With r2SCAN-D4//ωB97X-D3(BJ), we obtain for the gas-phase ion-pair formation e⁻ + SnMe3Et → SnMe2Et⁺ + CH3⁻ + e⁻ (remark: not checked against measurements) a thermochemical threshold at 0 K of 9.14 eV.